Compound & Symmetry & Case & Method & Remark & Result \\
\hline
ZnO & - & antimony at the zinc position, charge +2, spin 1/2, about C3v symmetry, nucleus: O with 1 Sb at 1.99 Å and 3 Zn at 2.08 to 2.10 Å, 1.99 Å from the atom with the most spin, mean of 3 alike & PBEsol on HSE06 geometries & this charge is never the stable one & isotropic ¹⁷O HFCC -93.9 MHz; uniaxial hyperfine constant b of the oxygen-17 nucleus (A∥ = a + 2b) -19.6 MHz; eQV_zz/h at the ¹⁷O nucleus -3.68 MHz; net spin within the atom's Voronoi cell 0.125 electrons \\
HfZrO4 & Pc & interstitial oxygen, polar orthorhombic phase, Hf and Zr in alternate (001) planes, charge +1, spin 1/2, about C1 symmetry, nucleus: O with 2 Zr at 2.13 to 2.32 Å and 2 Hf at 2.15 to 2.23 Å, 2.57 Å from the atom with the most spin & DD-PBE0 on HSE06 geometries & this charge is never the stable one & isotropic ¹⁷O HFCC -3.55 MHz; uniaxial hyperfine constant b of the oxygen-17 nucleus (A∥ = a + 2b) -2.75 MHz; eQV_zz/h at the ¹⁷O nucleus -1.17 MHz; net spin within the atom's Voronoi cell 0.014 electrons \\
gas-phase reaction HiPr-amd → CH3CH(CH3)NC(CH3)NC(CH3)CH3 + H2 & - & HiPr-amd: N,N'-diisopropylacetamidine & CCSD(T)//PBE0-D3(BJ) & not checked against measurements & ΔH_rxn at 298 K 97.3 kJ mol⁻¹ \\
bare AlN(10-10) & - & surface Al atom (bonded to 3 N, and to O of the adsorbate; 0.1 Å above the adsorbate-free surface's top heavy atom) beside intact adsorbed CO2, coverage 1.08 per nm² & r2SCAN ΔSCF on r2SCAN+rVV10 geometries & its lab check passed, but had no case like this; its calibration, in a metal, may not carry over & binding energy Eb of the aluminum 2p3/2 level with respect to the vacuum level of the surface without adsorbates (calibrated to one measured line) 78.41 eV \\